Simulation summary

Crystal, Symmetry, System, Theory, Result
TiTaNiAl9, Fmm2, on the lattice of TiTaNbAl9, DFT (PBE), density of states within about 0.4 eV of the Fermi level 0.507 states/eV per atom
TiSn2PtS8 (titanium tin platinum sulfide), #10, -2.25% uniaxial strain parallel to [100], optB88-vdW, density of states within about 0.4 eV of the Fermi level 0.162 states/eV per atom
TaWMoP3 (tantalum tungsten molybdenum phosphide), #156, -, RPBE, density of states within about 0.4 eV of the Fermi level 0.413 states/eV per atom
Nb7MoN8 (niobium molybdenum nitride), #25, "(010) biaxial strain, ε∥ = +2.4%, ε⊥ = 0", r2SCAN meta-GGA, "density of states within about 0.4 eV of the Fermi level 0.217 states/eV per atom; energy relative to the unstrained cell 29.51 meV/atom; mean in-plane stress, positive in tension 17.94 GPa"